Computed values

We ran HSE06+D3 on monoclinic ordered B₂Se₂.₅S₀.₅ [P2₁/c, #14] and found that its calculated band gap is 2.41 eV.
We ran r2SCAN meta-GGA on monoclinic AlLiO₃V [C2/m, #12] and found that its calculated band gap is 1.85 eV.